DFT results

Task: estimate the transition-state theory on PBE0-D3(BJ) result for the gas-phase reaction Sb(OiPr)3 → Sb(OH)(OiPr)2 + propene (remark: not checked against measurements).
Answer: log10 of the high-pressure-limit rate constant in s⁻¹ at 200 °C -12.9, log10 of the high-pressure-limit rate constant in s⁻¹ at 300 °C -8.2 and log10 of the high-pressure-limit rate constant in s⁻¹ at 400 °C -5.0

Q: What does one-shot HSE06 on r2SCAN+rVV10 orbitals and geometries give for a free-standing (100) film of 6 cation layers cut from polar orthorhombic (Pca21) ZrO2 (polar axis c, 1×2 cell, bare, doped with 2 Y for Zr and 1 O vacancy per 51 Å² cell, dopants in the outermost cation layer) (remark: the same calculation in r2SCAN+rVV10 missed its lab check; the doped film is only metastable; the doped film is only metastable with the dopants in the middle)?
A: The segregation energy ΔE_seg (zero for Y at the film centre, negative = more stable) is -0.326 eV per Y.

Task: estimate the PBEsol ΔSCF on r2SCAN geometries result for the N_O-V_O associate in MgO (Fm-3m) (charge +1, atom: O with 6 Mg at 2.07 to 2.19 Å, 2.9 Å from the defect) (remark: such values missed their lab check).
Answer: binding-energy shift of the O 1s photoemission peak from its position in the defect-free material 0.51 eV

Task: estimate the DFT-HSE06 result for interstitial H near the a-SiO2/a-InGaZnO4 interface (host a-InGaZnO4, depth from interface 2: 4.0 Å, bonded neighbors: 1 O at q = +1, 1 Ga at q = -1, Fermi level: VBM of a-InGaZnO4, reservoir: H2 molecules) (remark: one site in one model; not checked against measurements).
Answer: formation energy for a defect charge of 0 2.61 eV and formation energy for a defect charge of -1 4.19 eV

Q: What does HSE06 on r2SCAN geometries give for an In atom (bonded to 6 O; to 5 O without the defect; 2.79 Å from the defect) at interstitial H (charge -1; as a hydroxyl; nearest metals In at 2.5 Å, In at 2.8 Å, In at 2.8 Å, In at 3.1 Å and In at 3.4 Å) in amorphous indium zinc oxide with an atomic In:Zn ratio of 2:1 (remark: such values missed their lab check, which had only other elements; a learned potential made the glass; metals trap two of the electrons, and in HSE06 such forms are almost never as stable as charge +1; includes a lasting rearrangement of the glass)?
A: The nuclear quadrupole interaction constant C_Q(¹¹⁵In) is 194 MHz.

Task: estimate the scalar-relativistic r2SCAN result for an isolated pair of neutral O and Kr atoms (lowest electronic state found).
Answer: HOMO eigenvalue at an interatomic distance of 0.45 Å -4.14 eV, HOMO eigenvalue at an interatomic distance of 0.5 Å -3.83 eV, HOMO eigenvalue at an interatomic distance of 0.6 Å -4.65 eV, HOMO eigenvalue at an interatomic distance of 0.7 Å -5.24 eV, HOMO eigenvalue at an interatomic distance of 0.8 Å -4.99 eV and HOMO eigenvalue at an interatomic distance of 0.9 Å -5.07 eV

Task: estimate the PBE0-D3(BJ) result for gaseous Sr(OiPr)2.
Answer: Sr-O bond distance, center to ligand 2.152 Å, partial charge on the central Sr from IAO population analysis 1.92 e and atoms-in-molecules (AIM) charge of the central Sr atom 1.64 e

Task: estimate the rev-vdW-DF2 result for Ti(OiPr)4 adsorbed on bare Co(0001) (molecular adsorbate, areal density 0.68 nm⁻²) (remark: the same calculation in r2SCAN+rVV10 missed its lab check).
Answer: adsorption energy, defined as E(adsorbate/surface) − E(surface) − E(free adsorbate) -1.91 eV

Q: What does DFT-HSE06 give for the point defect Al_In in ZB AsIn (using elemental reference phases for the atomic chemical potentials) (remark: not checked against measurements)?
A: The formation energy (EF = Eg/2) is -0.48 eV, the most stable charge state with the Fermi level at midgap is 0.00 e and the formation energy at the VBM for charge state 0 is -0.48 eV.

Q: What does rev-vdW-DF2 give for the IrAl(110) slab with one W atom substituted at the Ir site 2.3 Å below its Al/Ir-terminated surface?
A: The h_W above the clean-surface top atomic plane is -2.03 Å, the off-site displacement of W is 0.33 Å, the shortest d(W–Ir) is 2.45 Å, the shortest d(W–Al) is 2.65 Å, the Bader charge of the tungsten atom is -0.33 e and the largest shift in a host atom's position is 0.32 Å.

Task: estimate the PBEsol + Landauer transport result for Co at the (10-12)[1-210] symmetric tilt grain boundary in hcp Ru (replacing Ru, 2.92 solute atoms per nm²) (remark: the same calculation in r2SCAN missed its lab check on pure metals' clean boundaries; what a magnetic solute adds depends strongly on the functional; the functionals differ on the solute's moment; may not be converged; its magnetic state is unsure).
Answer: RA_↑ 0.998 fΩ m² and spin-down RA product 0.998 fΩ m²

Task: estimate the r2SCAN ΔSCF on HSE06 geometries result for a Si atom (bonded to 3 O at 1.62 to 1.64 Å and 1 Si at 2.36 Å; 1.1 Å into the amorphous SiO2 from the interface) in a stack of SiO2/Si(001) stack (structure 4) (remark: atoms' shifts narrowly missed their lab check; one small model of the interface; the frozen core made Si's shifts 12% too large in test molecules; includes this model's interface dipole).
Answer: Si 2p binding energy shift relative to the average inside the Si layer 2.71 eV

Task: estimate the harmonic free energies on optB88-vdW//rev-vdW-DF2 result for an overlayer of NO species on the NiSi(010) slab terminated by both Ni and Si atoms (bulk axes b < a < c) (1.16 nm² of surface per periodic cell) (remark: not checked against measurements; rough, and ignores reactions; a lower bound, as no denser layer was counted).
Answer: equilibrium adlayer density at 200 °C in 10 Pa NO 8.7 per nm²

Q: What does rev-vdW-DF2//r2SCAN+rVV10 give for the reaction O(surface) + 2 HBr(g) → 2 Br(surface) + H2O(g) on initially pristine wurtzite-phase ZnO (10-10) after 1 O → 2 Br exchange at 4.5 O per nm² (simulation cell with a 1.34 nm² cross-section parallel to the surface) (remark: not checked against measurements; a rebuilt layer, which a real surface needn't reach)?
A: The avg. reaction energy, zero to current coverage is -2.30 eV and the avg. reaction energy, initial coverage 3.0 nm⁻², final coverage as stated is -1.88 eV.

Q: What does RPBE on rescaled r2SCAN geometries give for a free-standing 2.95 nm thick (110) film of AlRu (Pm-3m) (slab of 14 atomic layers, ordered O adlayer (7.9 atoms/nm²) on the top surface) (remark: this method missed its lab check on elements' work functions)?
A: The (Φ_top + Φ_bottom)/2 is 5.09 eV.

Q: What does rev-vdW-DF2 give for an isolated Mo atom adsorbed on the clean α-Al2O3(0001) surface (before reaction with the surface) (remark: the same calculation in r2SCAN+rVV10 missed its lab check)?
A: The single-atom adsorption strength relative to the gas-phase atom (higher = more strongly bound) is 1.58 eV.